DFT (PBEsol) run on In5P3Sb2 (R3m) finished: K_0 = 54 GPa
optPBE-vdW run on Cu4Ni (I4/m), -1.2% isotropic strain within the (001) plane finished: density of states within about 0.2 eV of the Fermi energy = 0.434 states/eV per atom, elastic strain energy = 1.555 meV per atom, mean in-plane stress σ_∥ (positive = tensile) = -1.823 GPa